Computed values

When Ag4In3GaO8 (space group P-3m1, no. 164) is calculated with r²SCAN (remark: doubtful), the hole effective mass (harmonic mean over directions) is 1.453 mₑ.
We ran r²SCAN on Ra2AsI (space group R-3m, no. 166) (remark: doubtful) and found that its hole effective mass (harmonic mean over directions) is 1.426 mₑ.
We ran rev-vdW-DF2 on LaHTeS (space group Pm) and found that its hole effective mass (harmonic mean over directions) is 0.631 mₑ.
We ran r²SCAN on Zn2SnS4 (space group I-42m, no. 121) and found that its hole effective mass (harmonic mean over directions) is 0.562 mₑ and its Γ-point frequency of the computational cell's topmost phonon branch is 350.1 cm^-1.